Computed values

Im-3m Ta(110) on R-3c Al2O3(01-12), fit 4 / r²SCAN+rVV10 / minimum atom–atom distance between film and substrate 2.09 Å / interface dipole barrier 1.66 eV
Fm-3m TiN(100) on C2/m Lu2Si2O7(010) / r²SCAN+rVV10 / minimum atom–atom distance between film and substrate 2.24 Å / interface dipole barrier 0.545 eV